We ran r2SCAN meta-GGA on a neutral germanium-on-silicon antisite (Ge<sub>Si</sub>) (site 4 of 4) in ordered PtGe<sub>0.5</sub>Si<sub>0.5</sub> (space group Pm, monoclinic) (simulation box of 32 atoms) and found that its mean outward shift of the defect site's first shell of neighbours is 0.050 Å and its largest shift of a host atom is 0.093 Å. We ran r2SCAN meta-GGA on a neutral N vacancy (next to 6 V) in WV6N7 (space group R-3) (28-atom cell) and found that its mean outward shift of the defect site's first shell of neighbours is -0.145 Å and its largest shift of a host atom is 0.193 Å. When a neutral P vacancy in CuPt-ordered Ga2PAs (space group R3m) (28-atom cell) is calculated with DFT (PBE), the mean outward shift of the defect site's first shell of neighbours is -0.168 Å and the largest shift of a host atom is 0.644 Å. We ran DFT (PBE) on a neutral vacancy on the oxygen sublattice (V<sub>O</sub>) (site 4 of 4) in ScNbO<sub>4</sub> (space group Pmc2<sub>1</sub>, orthorhombic) (simulation box of 24 atoms) and found that its mean outward shift of the defect site's first shell of neighbours is 0.016 Å and its largest shift of a host atom is 0.145 Å.